Simulation summary

HSE06 on r2SCAN geometries gives a Zn atom (bonded to 4 O; 3.56 Å from the defect) at an O vacancy (charge +2; the missing O was bonded to 4 In; nearest metals In at 1.8 Å, In at 2.4 Å, In at 2.9 Å, In at 3.0 Å and Zn at 3.2 Å) in amorphous In-Zn oxide (In:Zn = 5:1) (remark: such values missed their lab check; a learned potential made the glass) a quadrupole coupling C_Q of ⁶⁷Zn of 13.2 MHz.
DFT-r2SCAN predicts that a Ga atom (bonded to 4 O; 3.88 Å from the defect) at interstitial H (charge -1; as a hydroxyl; nearest metals Ga at 2.3 Å, Zn at 2.4 Å, Ga at 2.6 Å, Ga at 3.1 Å and Zn at 3.2 Å) in amorphous ternary oxide containing gallium and zinc in a mole ratio of 5 to 1 (remark: not checked against measurements; a learned potential made the glass; metals trap two of the electrons; without the cell's charged background, about 0.2 eV higher per unit of positive charge; with the core hole its sign may differ) has an initial-state Ga 1s binding-energy shift (relative to its element's mean in the defect-free film) of 0.17 eV and an initial-state Ga 1s binding-energy shift (relative to the same atom without the defect) of 0.12 eV.
HSE06-D3(BJ)//r2SCAN+rVV10 with a CCSD(T) cluster correction gives the etch step (*O)3SiF + HF(g) + HF(g) → (*O)2SiF2 + *OH + HF(g) (HF breaking the Si-O back bond, with a second HF as the proton's relay; once the site has reacted with 1 HF) on bare α-quartz SiO₂(0001) closed by siloxane bridges (A_cell = 1.44 nm²) (remark: r2SCAN+rVV10 missed its lab check on barriers) an activation barrier (from the adsorbed state) of 1.04 eV, a transition-state energy (relative to the separated reactants) of 0.44 eV and a reverse barrier (from the adsorbed products) of 0.44 eV.
rev-vdW-DF2 gives substitutional Sc at a site 1.2 Å below the Cu(110) surface (remark: this method missed its lab check on pure metals) a substitution energy (Sc taken from solid Sc, Cu returned to solid Cu) of -0.50 eV and a segregation energy (from the like site 3.7 Å deep, negative if this site is favored) of -0.31 eV.
ωB97M-V//r2SCAN+rVV10 gives the ligand transfer F* + TiCl4 → Cl* + TiFCl3, which hands Cl to a top Y atom (originally bonded to 8 F) on (010) YF₃ (1.66 nm² slab cell) (remark: not checked against measurements) an adsorption energy before reaction (negative if bound) of -1.06 eV, a reaction energy (from the separated reactants to the separated products) of -0.16 eV, a reaction energy (from the separated reactants to the adsorbed products, before desorption) of -1.24 eV and a desorption energy of the gaseous product of 1.08 eV.
r2SCAN with a full core hole predicts that an O atom (neighbours Ga at 1.86 Å (which has 4 O), Ga at 1.89 Å (4 O), In at 2.17 Å (6 O)) in amorphous ternary oxide containing indium and gallium in a mole ratio of 1 to 2 (defect-free quenched configuration #7, spectral broadening 1 eV, measured ZnO peak used as the energy calibration standard) (remark: such values missed their lab check; a learned potential made the glass) has an onset of the O K-edge absorption (where the cross-section reaches 0.25 Mb) of 532.64 eV, a centroid of the O K-edge absorption (over 528 to 548 eV) of 538.61 eV, a peak energy of the O K-edge absorption (1st of 3 peaks) of 534.3 eV, a peak energy of the O K-edge absorption (2nd of 3 peaks) of 537.2 eV and a peak energy of the O K-edge absorption (3rd of 3 peaks) of 538.7 eV.
r2SCAN+rVV10 gives a lone Pb adatom on H/Si(111) with every first-layer Si atom bearing one H (remark: it has partly or wholly broken a bond of the surface) a distance to the nearest H atom (at its lowest site) of 1.85 Å, a height above the clean surface's outermost atom (at its lowest site) of 1.16 Å, a Bader charge (at its lowest site) of 0.60 e and a magnitude of its Hirshfeld spin moment (at its lowest site) of 0.00 μB.
DFT-r2SCAN gives silicon and titanium co-doped o-HfO₂ (Pbcn), dopant contents 3.12% Si and 3.12% Ti of cation sites (fully relaxed, single Hf₃₀SiTiO₆₄ SQS) (remark: not checked against measurements) a shortest edge of the pseudocubic cell of 4.876 Å, a middle edge of the pseudocubic cell of 5.181 Å and a longest edge of the pseudocubic cell of 5.700 Å.
DFT-HSE06 gives the Li–Fe complex (Li_Ga–Fe_Ga) in wurtzite GaN in P6₃mc (charge -2, spin 5/2, about Cs symmetry, nucleus: N with 3 Ga at 1.93 to 1.94 Å and 1 Fe at 2.02 Å, 2.02 Å from the atom with the most spin) an isotropic ¹⁴N hyperfine coupling a of 6.07 MHz, an axial ¹⁴N hyperfine coupling b (A∥ = a + 2b) of 1.02 MHz, a quadrupole coupling eQVzz/h of ¹⁴N of -0.85 MHz, a field-gradient asymmetry η of 0.16, a net spin on the atom (in its Voronoi cell) of 0.139 electrons and a net s spin on the atom (in its PAW sphere) of 0.011 electrons.
one-shot HSE06 on r2SCAN+rVV10 orbitals and geometries gives a freestanding (001)-oriented ZrO₂ thin film 3 cation layers thick, cut from the ferroelectric orthorhombic Pca2_1 phase (polar c axis, 27 Å² surface cell with 2 H₂O adsorbed per face and 1 H⁺ moved from the P+ face to the P− face) (remark: not checked against measurements; the bare film is only metastable) an energy change from the bare film (per cell, taking up H2O, negative if favorable) of -7.219 eV.
rev-vdW-DF2//r2SCAN+rVV10 predicts that the etch step Cl2(g) → Cl (on 1 Hf and 1 O) + Cl (on 1 Hf), with the surface's Hf-O parted (Cl2 breaking its Cl-Cl bond) on clean monoclinic HfO₂(1̄11) surface (1.31 nm² slab cell) (remark: not checked against measurements; a higher saddle may lie on the way; the saddle covers only a later part of the step) has an activation barrier (from the adsorbed state) of 0.32 eV and a transition-state energy (relative to the separated reactants) of -0.34 eV.
LAK on r2SCAN geometries predicts that an O atom (neighbours Zn at 1.97 Å (which has 4 O), In at 2.04 Å (4 O), In at 2.10 Å (6 O); 2.36 Å from the defect) at interstitial H (charge -1; as H on metal; nearest metals Zn at 1.6 Å, Zn at 1.7 Å, Zn at 2.0 Å, Zn at 2.6 Å and Zn at 3.4 Å) in amorphous ternary oxide containing indium and zinc in a mole ratio of 1 to 3 (remark: such values missed their lab check; a learned potential made the glass; usually not the lowest form at this charge) has a quadrupole coupling C_Q of ¹⁷O of 4.59 MHz and a field-gradient asymmetry η of 0.36.
DFT-r2SCAN gives a Ga atom (with a share of the trapped electrons; neighbours O at 1.93, 2.03, 2.03 and 2.07 Å; nearest metal Ga at 2.60 Å; 1.21 Å from the defect) at an O vacancy with one H 3.7 Å away (charge -1; as H on metal; the missing O was bonded to 1 In, 1 Ga and 2 Zn; the metals nearest to the vacant site are Ga at 1.2 Å, Ga at 1.7 Å, Ga at 2.8 Å, Zn at 3.0 Å and In at 3.3 Å) in amorphous InGaZnO4 (cooled at 3 K/ps) (remark: not checked against measurements; a learned potential made the glass; it may ionize in a larger cell; metals trap two of the electrons, and in HSE06 such forms are almost never as stable as charge +1; without the cell's charged background, about 0.2 eV higher per unit of positive charge; with the core hole its sign may differ) an initial-state Ga 1s binding-energy shift (relative to its element's mean in the defect-free film) of 0.08 eV and an initial-state Ga 1s binding-energy shift (relative to the same atom without the defect) of 0.01 eV.
r2SCAN+rVV10 predicts that the band of the umbrella of CH3 bonded to N (mixed with the antisymmetric deformation of CH3 bonded to Si; 2 modes per cell) at the reacting site before the step SiMe3* → SiMe2* + Me* (earlier: SiMe3(NMe2) dissociates at its bond to NMe2) on pristine Ir(111) (1.0 nm² per periodic cell) (remark: such values missed their lab check in r2SCAN+rVV10) has a harmonic wavenumber (intensity-weighted mean) of 1437 cm-1 and a harmonic wavenumber with D in place of H of 1107 cm-1.
BEEF-vdW on rescaled rev-vdW-DF2 geometries gives fluorine in-diffusion at the stepped Rh(211) surface (most weakly bound atom of a 5.6 atoms/nm² F adlayer (4 per cell), the rest remaining adsorbed, from its most stable subsurface site within 2.15 Å of the surface to its most stable site at a depth of 2.15–4.3 Å) (remark: not checked against measurements; metastable, as a structure with a displaced host atom lies lower; the saddle leads to a state with a displaced host atom; not the effective barrier, as the route passes a lower minimum that would trap the atom) an energy of the saddle point relative to the starting site (without zero-point energy) of 0.52 eV.
DFT-PBEsol predicts that ZnTe in F-43m (in shear on (111) along [-1-12], other stresses relaxed) (remark: not checked against measurements) has an engineering shear strain at the peak stress of 35 %.
DD-PBE0 on HSE06 geometries gives Ir on the Ge site (Ir_Ge) in rutile GeO₂ (charge 0, spin 1/2, about D2h symmetry, nucleus: Ir with 6 O at 1.94 to 1.97 Å, part of the defect and with the most spin) (remark: transition-metal guests' couplings missed their lab check; much of the isotropic part may be the PAW potential's error; the PAW potential made test molecules' isotropic parts too large; the orbital term is left out, and may be large; the isotropic part lacks core polarization) an isotropic ¹⁹³Ir hyperfine coupling a of -82.3 MHz.
DD-PBE0 on HSE06 geometries gives the vacancy–Hf complex (v_Y–Hf_Y) in bixbyite Y₂O₃ (charge -1, spin 1/2, on the Y site with 6 O at a mean 2.28 Å and the Y site with 6 O at a mean 2.28 Å, about C1 symmetry, nucleus: O with 3 Y at 2.28 to 2.40 Å, with the most spin) (remark: this charge is never the stable one) an isotropic ¹⁷O hyperfine coupling a of -41.7 MHz, an axial ¹⁷O hyperfine coupling b (A∥ = a + 2b) of -128 MHz, a quadrupole coupling eQVzz/h of ¹⁷O of -16.2 MHz and a net spin on the atom (in its Voronoi cell) of 0.898 electrons.
r2SCAN+rVV10 on rev-vdW-DF2 geometries predicts that an ordered monolayer of the sulfonic acid C8H18O3S (R-SO3H → RSO3* + ½ H2, R = octyl) on bare Ni(111) (remark: this kind of calculation missed its lab check) has a packing density with the lowest energy per molecule (out of 3.21, 3.85 and 4.81) of 4.81 molecules/nm².
transition-state theory on PBE0-D3(BJ) predicts that the gas-phase reaction SnCp2 + H2O → SnCp(OH) + CpH (remark: not checked against measurements; the barrier from the reactants' complex may be much higher) has a log10 of the rate per molecule in s⁻¹ under 100 Pa of the co-reactant (200 °C) of -2.7, a log10 of the rate per molecule in s⁻¹ under 100 Pa of the co-reactant (300 °C) of -1.9 and a log10 of the rate per molecule in s⁻¹ under 100 Pa of the co-reactant (400 °C) of -1.3.
rev-vdW-DF2 predicts that the reaction Ni(tmeda)* → Ni* + tmeda* on Si-terminated NiSi2(111) precovered with 15.6 Ni per nm² (1.15 nm² cell, tmeda: tetramethylethylenediamine) (remark: this method puts whole depositions too far uphill) has a reaction energy (each species adsorbed separately) of -0.06 eV.
DD-r2SCAN gives Ca on the Ga site (Ca_Ga) in β-Ga₂O₃ (at the Ga site with 6 O neighbors (average distance 2.00 Å), spin moment 1 μB in the 0 charge state and 0 μB in the -1 charge state) a mass-weighted displacement ΔQ between the charge states (0/-1) of 2.93 amu^½ Å and a largest displacement of an atom between the charge states (0/-1) of 0.24 Å.
PBEsol on HSE06 geometries predicts that the Zn–Ge complex (Zn_Al–Ge_Al) in α-Al₂O₃ (charge -1, spin 1/2, about C3 symmetry, nucleus: O with 3 Al at 1.82 to 1.93 Å and 1 Ge at 2.07 Å, 2.07 Å from the atom with the most spin, mean of 3 alike) (remark: this charge is never the stable one) has an isotropic ¹⁷O hyperfine coupling a of -117 MHz, an axial ¹⁷O hyperfine coupling b (A∥ = a + 2b) of -17.7 MHz, a quadrupole coupling eQVzz/h of ¹⁷O of 2.26 MHz and a net spin on the atom (in its Voronoi cell) of 0.115 electrons.
optB88-vdW on rev-vdW-DF2 geometries gives an ordered monolayer of the sulfonic acid C18H38O3S (R-SO3H → RSO3* + H*, R = octadecyl, H* on a surface anion) on bare rutile TiO₂(110) (2-molecule cell, 5.23 molecules/nm²) (remark: this kind of calculation missed its lab check; sensitive to the slab's thickness; such changes were mostly too negative; not every molecule is bonded to the surface; protons moved, so the layer isn't quite the equation's product) a change in work function on coating (the step in the vacuum level, with no band bending) of -0.99 eV.
RPBE on rescaled r2SCAN geometries predicts that interstitial I in RuAl in Pm-3m (I takes a site of Al and pushes that atom out, under 1 bar each of HI and H2, if no compound forms) (remark: not checked against measurements; the lowest interstitial has a host atom off its site, which may take a high barrier to reach; the small cell strains the interstitial, raising its energy) has a log10 of the solubility in I atoms per host atom (100 °C) of -118.1, a log10 of the solubility in I atoms per host atom (400 °C) of -67.6 and a log10 of the solubility in I atoms per host atom (800 °C) of -44.1.
RPBE//rev-vdW-DF2 gives HCOO on Ru(0001) with 1.9 preadsorbed MeCp ligands per nm² (slab cell with a surface area of 1.59 nm²) (remark: the same calculation in rev-vdW-DF2 missed its lab check on clean surfaces) a formation energy (against H2O(g), CH4(g) and H2(g)) of 1.51 eV.
RPBE//r2SCAN+rVV10 predicts that the reaction AlHMe2 → AlMe2* + H* (dissociative adsorption) on bare Co(0001) (0.84 nm² cell) (remark: not checked against measurements) has a reaction energy (from the separated reactants to the product) of -1.32 eV and a reaction energy (from the separated reactants to the product, at the best site found) of -1.32 eV.
r2SCAN+rVV10 on rev-vdW-DF2 geometries gives an ordered monolayer of the carboxylic acid C9H18O2 (R-COOH → RCOO* + ½ H2, R = octyl) on clean titanium (0001) surface (1-molecule cell, 4.49 molecules/nm²) (remark: not checked against measurements; r2SCAN+rVV10's magnetism here may be an artefact) a work function of the uncoated surface of 4.62 eV.
DFT-HSE06 predicts that a Ni interstitial (Niᵢ) in bixbyite In₂O₃ (q = +2, spin state 2S = 2) has a distance from Ni to In (the 2nd to 4th nearest In) of 2.64 Å and a stretching force constant between Ni and In (the 2nd to 4th nearest In) of 5.5 eV/Å².
HISS predicts that an O vacancy with added F near the HfO₂/GaN(0001) interface (a-HfO₂/GaN(0001) Ga-face, interface 1, 0.8 Å into the a-HfO₂) (remark: one site in one model; includes a wider rearrangement of the stack; not checked against measurements) has a binding energy (positive if bound) relative to a free F atom (charge +1 before and after) of 6.68 eV and a binding energy (positive if bound) relative to a free F atom (Fermi level at the CBM of GaN) of 5.07 eV.
optB86b-vdW on r2SCAN geometries gives Si on the Ta site (Si_Ta) in TaB₂ in P6/mmm (remark: not checked against measurements) a solution energy (against bulk Si and bulk Ta) of 4.22 eV.
optB86b-vdW on r2SCAN geometries gives Y migration by the vacancy mechanism in OsAl in Pm-3m (on Al's site, paired with a vacancy of Al) (remark: not checked against measurements; an upper bound; activation energies built on it missed their lab check) a migration barrier (in all three dimensions) of 4.01 eV and a top of the highest hop in which the guest moves (above the lowest guest-vacancy pair) of 3.10 eV.